Computed values

When the gas-phase dissociation GeH(NH2)2 → GeH(NH2) + NH2 is calculated with r2SCAN-D4//ωB97X-D3(BJ) (remark: not checked against measurements), the energy required to break the bond at T = 0 K is 1.89 eV.
When the gas-phase dissociation AlCl2Br → AlCl2 + Br is calculated with B2GP-PLYP-D3(BJ)//ωB97X-D3(BJ) (remark: not checked against measurements), the energy required to break the bond at T = 0 K is 4.20 eV.
When the gas-phase dissociation InCl(OEt) → InCl + OEt is calculated with PBE0-D3(BJ)//ωB97X-D3(BJ) (remark: not checked against measurements; a structure keeps a stray imaginary mode), the energy required to break the bond at T = 0 K is 0.96 eV.
When the gas-phase dissociation MnH(CO)3 → Mn(CO)3 + H is calculated with B2GP-PLYP-D3(BJ)//ωB97X-D3(BJ) (remark: not checked against measurements; a ground state's spin is unsure; spin-contaminated), the energy required to break the bond at T = 0 K is 2.66 eV.
When the gas-phase dissociation Hdmpd → (CH3)2CCHCCH2 + CH3 (parent molecule: 2,4-dimethyl-1,3-pentadiene) is calculated with r2SCAN-D4//ωB97X-D3(BJ) (remark: not checked against measurements), the energy required to break the bond at T = 0 K is 3.20 eV.
We ran PBE0-D3(BJ)//ωB97X-D3(BJ) on the gas-phase dissociation AlHMe → AlMe + H (remark: not checked against measurements) and found that its energy required to break the bond at T = 0 K is 2.01 eV.
We ran PBE0-D3(BJ)//ωB97X-D3(BJ) on the gas-phase dissociation SiHClI2 → SiHClI + I (remark: not checked against measurements) and found that its energy required to break the bond at T = 0 K is 3.02 eV.
When the GaFI + I channel of gas-phase GaFI₂ dissociation is calculated with B2GP-PLYP-D3(BJ)//ωB97X-D3(BJ) (remark: not checked against measurements), the energy required to break the bond at T = 0 K is 2.86 eV.